Calculated properties

Crystal & Space group & Case & Functional & Remark & Result \\
\hline
cubic Al$_{3}$Sc & Pm$\bar{3}$m & yttrium-for-scandium substitution ($\mathrm{Y_{Sc}}$), Δμ$_{i}$ ≤ 0 and vacancy E$_{f}$ ≥ 0 as the only bounds on the rich limits, no limits from other compounds & RPBE on r2SCAN geometries & not checked against measurements & solution energy (Al-rich, Y from bulk Y) -1.51 eV; solution energy (Sc-rich, Y from bulk Y) 0.24 eV \\
an O vacancy near the interface of SiO2 on Si(001) & - & 0.1 Å into the Si from interface 1, total charge +1, reaction: Si-H-Si → Si-Si + H on a nearby anion & HISS + transition-state theory with a kT/h prefactor & one path at one site in one model; more than one step, with one saddle converged; the products have a lower arrangement; not checked against measurements & log10 of the zero-point-corrected reverse rate per second (at 125 °C) 4.2; log10 of the zero-point-corrected reverse rate per second (at 400 °C) 8.0 \\
Ag(NO$_{3}$)(H$_{2}$O)$_{3}$(aq) + NO$_{3}$⁻ = Ag(NO$_{3}$)$_{2}$(H$_{2}$O)$_{2}$⁻ + H$_{2}$O & - & ligand, in any protonation state: nitrate & ωB97M-V/SMD//B3LYP-D4 with 12 explicit outer waters & this method missed its lab check; the method's mean absolute error on like measurements is 2.5 log units & log10 of the binding constant at 25 °C -1.6; standard Gibbs energy of reaction at 25 °C 9.0 kJ/mol \\
MgAl2O4 spinel & Fd-3m & interstitial Ar & hybrid DFT (HSE06) & - & distance from the Ar atom to its nearest neighbour, Mg (charge +2) 2.50 Å; distance from the Ar atom to its nearest neighbour, Mg (charge +1) 2.46 Å; distance from the Ar atom to its nearest neighbour, Mg (charge 0) 2.40 Å \\
HCO on the Ru(10$\bar{1}$5) surface at a 2,3-dimethyl-1,3-butadiene precoverage of 1.2 molecules nm⁻² & - & 1.69 nm² cell, dmbd: 2,3-dimethylbutadiene & r2SCAN+rVV10//rev-vdW-DF2 & the same calculation in rev-vdW-DF2 missed its lab check on clean surfaces; the clean surface's cell may differ in width & change in adsorption energy from the clean surface (positive if weaker) -0.06 eV \\
GaN(10-10), with one OH on each top Ga and one H on each top N, after replacing 1.0 OH per nm² by Br & - & 0.99 nm² cell & r2SCAN+rVV10 & from a provisional projection & mean ICOHP of the intact back bonds to N before the modification (surface Ga bonded to 1 Br of the added atoms) -5.52 eV; mean ICOHP of the intact back bonds to N after the modification (surface Ga bonded to 1 Br of the added atoms) -5.59 eV \\
polar orthorhombic (Pca21) Hf$_{0.5}$Zr$_{0.5}$O$_{2}$ with Y on 9.38% of the cation sites and V on 9.38% of the cation sites & - & stress-free cell, one SQS of composition Hf$_{13}$Zr$_{13}$Y$_{3}$V$_{3}$O$_{64}$, uniform +P to -P reversal, polar ↔ spacer layers & DFT (PBEsol) & the same calculation in r2SCAN+rVV10 missed its lab check; the polar phase is strongly distorted; real films switch at far lower fields & intrinsic coercive field from the path's steepest slope (forward) 5.4 MV/cm; intrinsic coercive field from the path's steepest slope (backward) 6.6 MV/cm \\
hydroxylated monoclinic-phase HfO$_{2}$ ($\bar{1}$11), OH site density 2.3 per nm² terminal plus 2.3 per nm² bridging & - & reaction O-H* + Ni(iPr-amd)2 → O-Ni(iPr-amd)* + HiPr-amd (first ligand exchange; iPr-amd = N,N'-diisopropylacetamidinato), surface cell area 1.31 nm² & r2SCAN+rVV10 & - & length of the new Ni-O bond in the product 1.93 Å \\
SiH$_{2}$Cl$_{2}$* → SiHCl$_{2}$* + H* on a RuSi(110) slab (CsCl type, Ru/Si-terminated) with a preadsorbed Cl coverage of 7.2 nm⁻² & - & 0.97 nm² surface supercell & RPBE//rev-vdW-DF2 & the surface itself rearranges & energy of the transition state relative to the gas-phase reactant 1.21 eV; energy of the transition state less that on the clean surface, both relative to the gas 1.67 eV \\
Ge & Fd-3m & interstitial O at the perfect screw dislocation, Burgers vector 1/2⟨110⟩, line along ⟨110⟩, core structure: glide set, reconstructed with a double period, one defect per 16.1 Å of line & HSE06 on r2SCAN geometries & not checked against measurements; an electronic state is unsure & most stable charge state (at the core, Fermi level 48% of the way up the gap) 0.00 e; most stable charge state (in the bulk, Fermi level 48% of the way up the gap) 0.00 e \\
α-quartz GeO2 & P3121 & B on Ge's site, net spin 1 μB at charge 0 and 0 μB at charge -1 & HISS & one vibration describes it poorly; such values missed their lab check & Huang Rhys factor (charge 0, from the geometry of charge -1) 63; effective phonon energy (charge 0, along the 0/-1 configuration coordinate) 22 meV; Huang Rhys factor (charge -1, from the geometry of charge 0) 41; effective phonon energy (charge -1, along the 0/-1 configuration coordinate) 55 meV; emission width at 0 K (electron capture at charge 0) 0.47 eV \\
ZnO & - & silver-nitrogen pair ($\mathrm{Ag_{Zn}}$–$\mathrm{N_{O}}$), charge 0, spin 1, about C1 symmetry, nucleus: Zn with 3 O at 1.95 to 1.98 Å and 1 N at 1.97 Å, 1.97 Å from the atom with the most spin & PBEsol on HSE06 geometries & the ground state is unsure & quadrupole coupling eQVzz/h of ⁶⁷Zn 6.41 MHz; net spin on the atom (in its Voronoi cell) 0.034 electrons \\
a free-standing (101) film of 2 cation layers cut from tetragonal (P42/nmc) Hf0.5Zr0.5O2 & - & indexed on a 3.6 × 3.6 × 5.2 Å cell, Hf and Zr in alternate planes, with 4 × (O replaced by 2 F) on each face per 45 Å² cell & one-shot HSE06 on r2SCAN+rVV10 orbitals and geometries & not checked against measurements; the film left that phase as it relaxed, and what it became depends on the search; the k-mesh can miss a band edge & ionisation energy (face with the higher vacuum level) 10.60 eV; ionisation energy (face with the lower vacuum level) 10.55 eV; electron affinity (face with the higher vacuum level) 3.97 eV; electron affinity (face with the lower vacuum level) 3.93 eV \\
tetragonal MoSi$_{2}$ & I4/mmm & cleavage fracture on a (001) plane decorated with Pd_Mo substitutional defects, C11b structure, Pd sheet of 2.44 nm⁻² or 1 per 4 primitive surface cells, uncharged cell, fracture plane between atomic layers spaced 1.33 Å, Si outermost on each face & PBEsol on rescaled r2SCAN geometries & not checked against measurements; may depend on the slab's thickness & change in the relaxed work of separation per Pd atom (its segregation energy from the crystal to the new surface, negative if it embrittles) -1.89 eV; relative change in the relaxed work of separation (from the pure crystal's) -14.1 %; relaxed work of separation (both faces together) 4.53 J/m² \\
bare monoclinic ZrO2(001) & - & ordered monolayer of the sulfonic acid C8H18O3S (R-SO3H → RSO3* + H*, R = octyl, H* on a surface anion), 3.73 molecules per nm², 1 per cell & optB88-vdW on rev-vdW-DF2 geometries & this kind of calculation missed its lab check; such changes were mostly too negative; the surface may rebuild to a lower form & change in work function on coating (the step in the vacuum level, with no band bending) -0.97 eV \\
reaction SiH3CH3* → CH3* + SiH3* on Ni/Si-terminated NiSi(111) precovered with 5.2 CH3 per nm² & - & 1.16 nm² surface supercell & harmonic transition-state theory on rev-vdW-DF2 & this method missed its lab check on clean surfaces' barriers; the barrier may be too high, as the path starts above the reactants' lowest state; the layer rearranges into a higher form than its reference, and a lower one may exist & log10 of the forward rate constant in s⁻¹ (200 °C) -7.8; log10 of the forward rate constant in s⁻¹ (300 °C) -4.8; log10 of the forward rate constant in s⁻¹ (400 °C) -2.7; log10 of the backward rate constant in s⁻¹ (300 °C, per site at unit coverages) 1.1; log10 of the reaction probability per collision from the gas (300 °C, if the layer doesn't block it) -17.4 \\
otherwise H-saturated Si(110) surface & - & band of the Si-H stretch of SiH bonded to Ge and two Si (one mode per cell) beside the reacting site before the step GeH4(g) → GeH3* + H* (at two bonded surface atoms (bare Ge and bare Ge)), 1.3 nm² supercell & rev-vdW-DF2 & not checked against measurements & infrared intensity (per cell, field normal to the surface) 10 km/mol \\
3C-SiC & F$\bar{4}$3m & carbon self-interstitial ($\mathrm{C_{i}}$), 3C polytype, charge +1, D2 but nearly D2d symmetry, local vibrational mode: the only one, mainly a stretch of C-C & HSE06 at r2SCAN's lattice & - & harmonic wavenumber 1629 cm-1 \\
gaseous SiCl3(O2CH) & - & name: trichloro(formato)silane & G0W0@ωB97X-D3(BJ)//ωB97X-D3(BJ) & - & binding energy of occupied level 13 (counted from the highest, with levels of like energy grouped) 18.9 eV \\
α-Al2O3 & R-3c & Mg on Al's site next to interstitial Cu, charge 0 & DFT (r2SCAN) & such values missed their lab check & initial-state O 1s binding-energy shift from the perfect crystal (mean over 3 atoms 1.8 Å from the defect's centre) -0.03 eV; initial-state O 1s binding-energy shift from the perfect crystal (mean over 3 atoms 2.7 Å from the defect's centre) -0.44 eV; initial-state O 1s binding-energy shift from the perfect crystal (mean over 3 atoms 2.8 Å from the defect's centre) 0.37 eV; initial-state O 1s binding-energy shift from the perfect crystal (one atom 4.6 Å from the defect's centre) 0.23 eV \\
substrate-free 1L 2H-WS$_{2}$ with one Ca adatom & - & - & hybrid DFT (HSE06) & a carrier spreads over the cell; such sites, shapes and spins missed their lab check & distance from the Ca atom to its nearest neighbour, S (charge 0) 2.81 Å; height of the Ca atom above the sheet's outer atomic plane (charge 0) 2.11 Å; Bader charge of the Ca atom (charge 0) 1.04 e \\
a single P adatom on Rh(111) & - & - & DFT (PBEsol) & the same calculation in r2SCAN+rVV10 missed its lab check on barriers & hopping diffusion barrier in the easiest direction 0.440 eV \\
beta-Si$_{3}$N$_{4}$ & - & carbon-for-nitrogen substitution ($\mathrm{C_{N}}$), C on N(2c, C3 axis), +1 charge state, relaxed off the lattice site & hybrid DFT (HSE06) & - & distance from C to N (the nearest N among the neighbors of C and of its starting site) 1.68 Å; stretching force constant between C and N (the nearest N among the neighbors of C and of its starting site) 2.7 eV/Å²; distance from C to Si (the 3 nearest Si among the neighbors of C and of its starting site) 1.90 Å; stretching force constant between C and Si (the 3 nearest Si among the neighbors of C and of its starting site) 10.7 eV/Å² \\
aqueous-phase oxidation of Si(SiH$_{3}$)F$_{2}$-SiH$_{3}$ (a model cluster for silicon) by HO$_{2}$⁻ at the Si-Si bond & - & with 2 extra water molecules treated explicitly, 1 mol L⁻¹ etchant, oxidation via a multistep mechanism & PBE0-D3(BJ)/SMD//B3LYP-D4 & this method missed its lab check & Gibbs energy barrier at 25 °C (largest rise from the reactants or any minimum reached first) 27.2 kJ/mol; log10 of the Eyring rate per bond in s⁻¹ (25 °C, 1 mol/L of etchant) 8.0 \\
adsorbate-free Cu(111) & - & W atom (in C5O5W; bonded to 5 C, and to 2 Cu of the surface) of the adsorbed product of the step W(CO)6 → W(CO)5* + CO*, at a coverage of 1.14/nm² & r2SCAN ΔSCF on r2SCAN+rVV10 geometries & its lab check passed, but had no case like this; its calibration, in a metal, may not carry over; the product may have lower forms; less sure for a transition metal in a compound & core-level W 4f7/2 binding energy (from the Fermi level, calibrated to one measured line) 31.27 eV \\
amorphous ternary oxide containing indium and gallium in a mole ratio of 1 to 5 & - & Ga atom (bonded to 4 O; 3.91 Å from the defect) (the lower in shift of 2 such) at an O vacancy (charge +2; the missing O was bonded to 3 Ga; nearest metals Ga at 1.9 Å, Ga at 1.9 Å, Ga at 2.0 Å, Ga at 3.5 Å and Ga at 3.6 Å) & DFT (r2SCAN) & not checked against measurements; a learned potential made the glass; without the cell's charged background, about 0.2 eV higher per unit of positive charge; with the core hole its sign may differ & initial-state Ga 1s binding-energy shift (relative to its element's mean in the defect-free film) 0.18 eV; initial-state Ga 1s binding-energy shift (relative to the same atom without the defect) -0.07 eV \\
the reaction TaF5* → TaF4* + F* on Al-terminated Al3Ta(110) precovered with 17.2 H per nm² & - & 1.4 nm² cell & harmonic transition-state theory on r2SCAN+rVV10//rev-vdW-DF2 & the same calculation in rev-vdW-DF2 missed its lab check on clean surfaces' barriers; the surface itself rearranges; the search may have missed a lower arrangement of the layer; may include a further rebuilding of the surface; may be too fast, as any rise to the separated fragments isn't counted & log10 of the forward rate constant in s⁻¹ (200 °C) 4.2; log10 of the forward rate constant in s⁻¹ (300 °C) 5.6; log10 of the forward rate constant in s⁻¹ (400 °C) 6.5 \\
the reactant complex of the gas-phase protolysis Ta(CH3O)2F3 + CH3OH → Ta(CH3O)3F2 + HF & - & singlet & ωB97M-V//ωB97X-D3(BJ) & not checked against measurements & enthalpy at 298 K relative to the separated reactants -88.9 kJ/mol \\
the aqueous cleavage of the Si-Ge bond of SiH2(GeH3)-GeH3 (a cluster model of SiGe) by HF & - & 1 further explicit water, etchant at 1 mol/L, associative path & ωB97M-V/SMD//B3LYP-D4 & this method missed its lab check; no saddle was found, so a constrained structure stands in for it; in ωB97M-V/SMD it lies below a neighboring minimum, so is no barrier from that side & Gibbs energy of the first transition state relative to the separated reactants (Si-F forms and H transfer, 25 °C) 128.0 kJ/mol \\
scission by HF(aq) with H$_{3}$PO$_{4}$(aq) of the Si–N bond in the SiH(OH)$_{2}$-NHSiH$_{3}$ cluster model of SiN_x & - & microsolvated by 3 additional H2O, c(preassociated etchant) = 1 mol/L, associative path & PBE0-D3(BJ)/SMD//B3LYP-D4 & this method missed its lab check; ωB97M-V's Si-N barriers are far below those from measured etch rates & Gibbs energy barrier at 25 °C (largest rise from the reactants or any minimum reached first) 38.9 kJ/mol; log10 of the Eyring rate per bond in s⁻¹ (25 °C, 1 mol/L of preassociated etchant) 6.0 \\
oxidation by H$_{2}$O$_{2}$ in the presence of F⁻ in water of the Si-C bond of Si(OH)F$_{2}$-CH$_{2}$SiH$_{3}$, a molecular model of SiC or SiCO & - & 3 extra waters included explicitly, relative to the preassociated etchant at 1 M, multistep oxidation path & PBE0-D3(BJ)/SMD//B3LYP-D4 & this method missed its lab check & Gibbs energy barrier at 25 °C (largest rise from the reactants or any minimum reached first) 117.1 kJ/mol; log10 of the Eyring rate per bond in s⁻¹ (25 °C, 1 mol/L of preassociated etchant) -7.7 \\
amorphous indium gallium zinc oxide with an atomic ratio of In:Ga:Zn = 2:1:3 & - & O atom (bonded to 2 In and 1 Zn at 1.97 to 2.13 Å), non-defective cell, melt-quench realization 6 & LAK on r2SCAN geometries & such values missed their lab check; a learned potential made the glass & quadrupole coupling C_Q of ¹⁷O 5.30 MHz \\